First-principles data

Crystal & System & Method & Remark & Result \\
\hline
clean (100)-oriented TiN surface & full inhibitor layer of phenylphosphonic acid (bound by PhPO3H2 → PC6H6O3* + ½ H2), 1.78 nm² slab cell, inhibitor loading 4.5 molecules/nm² & r²SCAN+rVV10 & this method missed its lab check on layers' densities and losses; its electronic state is in doubt & average reaction energy per molecule -3.49 eV \\
amorphous HfO2 with 6.7 OH/nm² & reaction [C6H6N]* + ZrCl4 → Cl* + [C6H6N]ZrCl3 at a full inhibitor layer of aniline (bound by aniline + OH* → C6H6N* + H2O; 4.2 per nm²), less one molecule per cell,, supercell area of 1.19 nm² & ωB97M-V//r²SCAN+rVV10 & not checked against measurements; from a constrained structure, not a true saddle; one patch of a glass that a learned potential made; the constraint may raise the top; the products lie above the transition state & saddle-point energy relative to the isolated reactants -0.57 eV \\
clean (110) surface of tungsten & reaction HfCp2Cl2 → C10H9Cl2Hf* + H* (by C-H scission; HfCp2Cl2 = dichlorobis(cyclopentadienyl)hafnium) at a full inhibitor layer of aniline (bound by aniline → C6H6N* + ½ H2; 2.7 per nm²), less one molecule per cell,, supercell area 1.48 nm², p_gas = 10 Pa & transition-state theory on optB88-vdW//r²SCAN+rVV10 & not checked against measurements; assumes that the H is carried off; with estimated vibrations & log10 of the net turnover frequency in s⁻¹ at 150 °C, neglecting competing reactions 4.1; log10 of the net turnover frequency in s⁻¹ at 250 °C, neglecting competing reactions 4.1; log10 of the net turnover frequency in s⁻¹ at 350 °C, neglecting competing reactions 3.9 \\
amorphous SiO2 with 4.1 OH/nm² & reaction O-[C10H23Si]* + Hf(NMe2)4 → O-Hf(NMe2)3* + [C10H23Si]NMe2 (Hf(NMe2)4 = tetrakis(dimethylamido)hafnium) at a full inhibitor layer of (dimethylamino)dimethyl(octyl)silane (bound by SiMe2(nOct)(NMe2) + H* → SiC10H23* + C2H7N; 2.8 per nm²), supercell area 1.45 nm², p_gas = 10 Pa & transition-state theory on HSE06-D3(BJ)//r²SCAN+rVV10 & not checked against measurements; one patch of a glass that a learned potential made; the slab has a lower form; with estimated vibrations & log10 of the net turnover frequency in s⁻¹ at 150 °C, neglecting competing reactions -31.9; log10 of the net turnover frequency in s⁻¹ at 250 °C, neglecting competing reactions -26.8; log10 of the net turnover frequency in s⁻¹ at 350 °C, neglecting competing reactions -23.4 \\
clean (111) surface of copper & reaction HfCl4 → HfCl3* + Cl* at a full inhibitor layer of 1-hexene (bound by BuCHCH2 → C6H11* + ½ H2; 2.7 per nm²), supercell area of 1.48 nm² & r²SCAN+rVV10 & not checked against measurements; the inhibitors move aside, over an unknown barrier & final-state energy with products adsorbed, relative to reactants at infinite separation -1.07 eV \\
clean (0001) surface of ruthenium & tricarbonyl(trimethylenemethane)ruthenium adsorbed on a full inhibitor layer of (3-aminopropyl)triethoxysilane (bound by APTES → SiC9H22NO3* + ½ H2; 1.3 per nm²), less one molecule per cell,, supercell area of 1.57 nm² & transition-state theory on optB88-vdW//r²SCAN+rVV10 & not checked against measurements; with estimated vibrations & activation energy of non-dissociative desorption at 250 °C (Arrhenius) 0.91 eV; 150 °C rate constant for desorption as the intact molecule, as log10(k/s⁻¹) 7.3; 250 °C rate constant for desorption as the intact molecule, as log10(k/s⁻¹) 9.4; 350 °C rate constant for desorption as the intact molecule, as log10(k/s⁻¹) 10.8 \\